Computed values

With r2SCAN+rVV10, we obtain for Rb2LuInF6 [I4/m] a volume of 19 Å³/atom.
Calculations on Rb2AlH5 [P4/mmm] with DFT-HSE06 yield a theoretical band gap of 3.2 eV.
With DFT-r2SCAN, we obtain for TiTa₄C₃ [#166] a net moment of 0.0 μB/atom.
With DFT-r2SCAN, we obtain for Ca₂SiC₂ [#72] an energy of formation of -0.1 eV/atom.